Y4CoGa3 (Pmm2, #25), neutral Co on the Ga site (site 2 of 3), 32-atom simulation cell, with respect to the elemental phases by r²SCAN+rVV10 => formation energy 1.89 eV